According to DFT-r2SCAN, SnY5S4 in I4/m, No. 87 has a unit-cell parameter a of 8.988 Å and a lattice parameter c of 5.704 Å.

According to r²SCAN+D3(BJ), a sheet of BSe in R3m (2 layers) (remark: doubtful: the cell may not be fully relaxed) has a calculated minimum direct band gap of 3.254 eV.

According to DFT-PBEsol, the Al2MnCr(110) surface in P4mm, No. 99 (8.2 Å film) has a surface energy per unit area of 2.04 J/m2.

At the rVV10 level, S substituting for Se (site 5 of 5) in SnPt4Se10 in P-3m1 (2.5% S) (remark: doubtful: differences from other cells or methods may come from unequal k-meshes, smearings or other settings) shows a density of states within about 0.4 eV of the Fermi energy of 0.258 states/eV per atom.

According to DFT-PBEsol, the PdSr2O3(010) surface in Immm, No. 71 (8.0 Å film) has a surface energy per unit area of 1.19 J/m2.

According to SOGGA, PdNiGe in P-62m, No. 189 has a ΔEf of -0.42 eV/atom.

At the DFT-r2SCAN level, mercury-site aluminum (Al_Hg) (site 2 of 2) in HgCdMgS3 in Cm, No. 8 (1 in 4) shows a unit-cell parameter a of 21.09 Å, a b of 4.191 Å, a lattice parameter c of 6.617 Å, an average distance from the dopant site to its 4 nearest neighbors of 2.281 Å and a change in average atomic volume of -1.224 %.

At the r²SCAN+SOC level, gold-site platinum (Pt_Au) (9-fold site) in Au3BaSi in I4mm, No. 107 (1 in 15) shows a density of states within about 0.4 eV of the Fermi energy of 0.398 states/eV per atom.